DFT results

| formula | space group | case | theory | remark | change in cell volume [%] |
|---|---|---|---|---|---|
| HfSnSSe3 | P3m1 | at p = 3 GPa | PBE+D3(BJ) | - | -6.846 |
| Si7C6Ge | R3m | at 1.5 GPa | rev-vdW-DF2 | - | -1.106 |
| Al3PAs2 | P3m1 | at p = 3 GPa | DFT (PBEsol) | - | -3.552 |
| K2CdHgCl6 | P4/mmm | at p = 3 GPa | DFT (PBEsol) | - | -6.929 |
| θ-tantalum(III) nitride | - | at p = 12 GPa | DFT (PBEsol) | - | -3.044 |
| PbZrO2Se | P4/mmm | at p = 15 GPa | DFT (PBE) | doubtful: the cell may not be fully relaxed | -11.44 |
| Ga2AlP3 | I-4m2 | at p = 2 GPa | DFT (PBE) | - | -2.379 |
| hexagonal molybdenum monophosphide | - | at p = 2.5 GPa | DFT (PBEsol) | - | -1.043 |